Simulation summary

r2SCAN+rVV10 run on wurtzite Al0.67Sc0.33N alloyed with B at 8.33% of the cation sites, (0001)-oriented film at -2% biaxial strain, single Al28Sc16B4N48 special quasirandom structure, monodomain finished: clamped-ion piezoelectric constant e33 = -0.57 C/m², internal-strain part of the piezoelectric constant e33 = 2.15 C/m², clamped-ion elastic constant C33 = 399 GPa
r2SCAN+rVV10 run on wurtzite AlN with Sc on 25% of the cation sites, (0001) film at -2% biaxial strain, one quasi-random Al36Sc12N48 cell, single domain finished: clamped-ion piezoelectric constant e33 = -0.63 C/m², internal-strain part of the piezoelectric constant e33 = 2.29 C/m², clamped-ion elastic constant C33 = 422 GPa
r2SCAN+rVV10 run on Sr-substituted polar orthorhombic Hf0.5Zr0.5O2 with Sr on 3.12% of cation sites and 1.56% of the O sites vacant to compensate it, (111) film, +3% biaxial strain, Zr16Hf15SrO63 SQS cell, single domain, axis 1 = long axis, axis 3 ∥ P (fluorite reference) (remark: functionals disagree widely) finished: clamped-ion piezoelectric constant e33 = 0.56 C/m², internal-strain part of the piezoelectric constant e33 = -2.14 C/m²
r2SCAN+rVV10 run on La/Ta co-substituted Pca2₁ HfO2 (La on 6.25% of cation sites, Ta on 6.25% of cation sites), (001) film, 0% biaxial strain, Hf28La2Ta2O64 SQS cell, single domain, axis 1 = long axis, axis 3 ∥ P (fluorite reference) finished: clamped-ion piezoelectric constant e33 = 0.62 C/m², internal-strain part of the piezoelectric constant e33 = -2.18 C/m², clamped-ion elastic constant C33 = 445 GPa
r2SCAN+rVV10 run on polar orthorhombic (Pca21) Hf0.5Zr0.5O2 with Y on 3.12% of the cation sites, Gd on 3.12% of the cation sites and compensating vacancies on 1.56% of the O sites, stress-free, one quasi-random Hf15Zr15YGdO63 cell, single domain, axis 1 the long one and 3 along the polarization as counted from fluorite finished: clamped-ion piezoelectric constant e33 = 0.59 C/m², internal-strain part of the piezoelectric constant e33 = -2.09 C/m², clamped-ion elastic constant C33 = 428 GPa
r2SCAN+rVV10 run on wurtzite GaN alloyed with Sc at 25% of the cation sites, (0001)-oriented film at 0% biaxial strain, single Ga36Sc12N48 special quasirandom structure, monodomain finished: clamped-ion piezoelectric constant e33 = -0.88 C/m², internal-strain part of the piezoelectric constant e33 = 2.40 C/m², clamped-ion elastic constant C33 = 383 GPa
r2SCAN+rVV10 run on wurtzite GaN alloyed with Gd at 25% of the cation sites, 0 GPa, Ga36Gd12N48 quasirandom supercell, single configuration, one polar domain finished: clamped-ion piezoelectric constant e33 = -0.87 C/m², internal-strain part of the piezoelectric constant e33 = 2.30 C/m², clamped-ion elastic constant C33 = 361 GPa
r2SCAN+rVV10 run on wurtzite BeO alloyed with Zn at 8.33% of the cation sites, 0 GPa, Be44Zn4O48 quasirandom supercell, single configuration, one polar domain finished: clamped-ion piezoelectric constant e33 = -0.59 C/m², internal-strain part of the piezoelectric constant e33 = 1.00 C/m², clamped-ion elastic constant C33 = 500 GPa